DFT results

| Formula | Symmetry | Case | Theory | Remark | Log10 of the vacancies per host atom needed to trap half of the Ar (100 °C) | Log10 of the vacancies per host atom needed to trap half of the Ar (400 °C) | Log10 of the vacancies per host atom needed to trap half of the Ar (800 °C) |
|---|---|---|---|---|---|---|---|
| trigonal Ni2Al3 | P-3m1, trigonal | bound Ar–vacancy pair, with the vacancy on the Ni site, | r2SCAN+rVV10 on rescaled r2SCAN geometries | not checked against measurements | -20.5 | -11.8 | -7.7 |